[r2SCAN] HfZrO4 (Pc), Ga on Hf's site next to Si on Hf's site, an ordered alloy: metastable transition level ε(2-/-) measured from the VBM = 4.45 eV
[r²SCAN+U] β-VSr2O4, (100) facet, outermost layer O, subsurface Sr, SrO, SrO, VO, O, O, VO, SrO, SrO, Sr, O, SrO2, V, O, O, V and SrO, from the bulk band edges (remark: The ionisation energy lies outside the usual range, so it may be wrong): valence band maximum below the vacuum level = 1.7 eV
[r²SCAN+U+rVV10] cobalt gold fluoride (CoAuF6) (P-1, No. 2): net spin moment = 0.0 μB per atom
[r²SCAN with HSE06 band edges] Y2O2(O2) (C2/m) (remark: only lower bounds): p-type pinning level above the valence band edge = 0.18 eV, n-type Fermi-level limit below the conduction band edge = 3.02 eV
[r²SCAN+rVV10] Ge2TeSe (Pmc2_1, No. 26), (100) facet, outermost layer a half layer of GeTe, subsurface GeSe, from the bulk band edges: conduction band minimum below the vacuum level = 4.3 eV
[r²SCAN with HSE06 band edges] barium indium oxide (BaIn2O4) (P2_1/c, No. 14), F_O defect, 4e position (0.09, 0.69, 0.45), grown under conditions most conducive to this defect: defect formation energy of the +1 charge state for EF at the valence band edge = -1.96 eV, defect formation energy of the 0 charge state for EF at the valence band edge = 0.73 eV
[r²SCAN+U+rVV10] zinc chromium fluoride (ZnCr2F12) (P-1, No. 2): net magnetic moment of the monolayer = 2 μB per formula unit, layer thickness d (between outermost atomic centres) = 7.06 Å, d_interlayer (bulk) = 7.97 Å, min. interlayer contact length = 2.72 Å
[r2SCAN] lanthanum iridium boride (LaIr3B2) (P6/mmm, No. 191), (10-11) facet, outermost layer a half layer of Ir, subsurface B: direction-averaged surface stress (tensile positive) = 0.7 N/m
[r²SCAN+rVV10 with HSE06 band edges] α-Bi2O2(SeO3) (Aem2), Er on Bi's site, site 8d at 0.11 0.09 0.47, in the growth that favours it most: defect formation energy of the +3 charge state for EF at the valence band edge = -1.84 eV, defect formation energy of the 0 charge state for EF at the valence band edge = -0.01 eV
[r2SCAN] intermetallic La3Mg2Au3Sn (Amm2, No. 38), (001) facet, outermost layer Sn, subsurface 2 La: work function Φ = 2.8 eV
[HSE06] C10H12Co2N2O10 (P2_1/c, No. 14), (010) facet, outermost layer a half layer of H, subsurface a half layer of CN, a half layer of CH, a half layer of CH, H, a half layer of CN, H, C, O, O, a half layer of H and C, from the bulk band edges: valence band maximum below the vacuum level = 6.4 eV
[r²SCAN+rVV10 with HSE06 band edges] Ag2HgSiTe3Se (Cm), Te vacancy, site 2a at 0.32 0 0.79, in the growth that favours it most (remark: further charges may be stable): defect formation energy of the +2 charge state for EF at the valence band edge = 1.48 eV, defect formation energy of the +1 charge state for EF at the valence band edge = 1.84 eV, defect formation energy of the 0 charge state for EF at the valence band edge = 1.95 eV
[HSE06] AgPS (Pnma, No. 62), (010) facet, outermost layer AgPS, subsurface AgPS, from the bulk band edges: conduction band minimum below the vacuum level = 4.6 eV
[r²SCAN with HSE06 band edges] MgMoO4·H2O (P-1, No. 2), Mo_Mg defect: transition level ε(-/0) measured from the VBM = 5.25 eV, transition level ε(-/0) measured down from the CBM = 0.44 eV
[r²SCAN+rVV10 with HSE06 band edges] ScSbSe3 (R3m, No. 160), Se_i defect (remark: further charges may be stable): transition level ε(2-/0) measured from the VBM = 0.37 eV, transition level ε(2-/0) measured down from the CBM = 0.87 eV
[r²SCAN with HSE06 band edges] Li2Pt(IO3)6 (P3), O vacancy, site 3d at 0.22 0.12 0.22, in equilibrium with the phases into which the crystal would decompose (remark: further charges may be stable): defect formation energy of the +2 charge state for EF at the valence band edge = -1.36 eV, defect formation energy of the +1 charge state for EF at the valence band edge = 0.04 eV, defect formation energy of the 0 charge state for EF at the valence band edge = 1.46 eV
[r2SCAN] 2-manganese tetraphosphide: distance to the convex hull = 0.0 meV atom⁻¹, atomisation energy per atom = 3.70 eV/atom, crystal density = 4.10 g/cm³ [experiment: density 4.065 g/cm³ (triclinic 2-layer (2L), 298 K, X-ray density)]
[r2SCAN] Gd0.5Y1.5WO6 (P212121), random alloy: ΔEf = -3.3 eV/atom
[r²SCAN with HSE06 band edges] rutile magnesium fluoride, Al_Mg defect, in the growth regime where the defect forms most readily (remark: further charges may be stable): defect formation energy of the +1 charge state for EF at the valence band edge = -6.16 eV, defect formation energy of the -1 charge state for EF at the valence band edge = 12.31 eV
[r2SCAN] YCN2F (P2_1/m, No. 11), excess electron self-trapped as a small polaron (remark: no self-trapped carrier was found): self-trapping energy = 0.00 eV
[r²SCAN+rVV10] Sc2SbTe (P4/mmm, No. 123), (100) facet, outermost layer a half layer of ScTe, subsurface ScSb: work function Φ = 3.4 eV
[r2SCAN] antiperovskite manganese copper nitride (Pm-3m, No. 221), dilute Sb impurity (remark: it replaces Cu): dissolution energy at saturation = 0.56 eV, ΔV = 10.6 Å³ per solute atom, solute magnetic moment = -0.1 μ_B
[r2SCAN] barium iridium oxide (Ba4Ir3O10) (Cmce, No. 64), neutral V_Ir defect, lattice site 4a (0 0 0), μ_Ir at the Ir-rich limit: formation energy = 0.6 eV
[r2SCAN] Ta2S (Pbcm), (100) surface, ending in 2 S over Ta: surface energy γ = 1.0 J m⁻²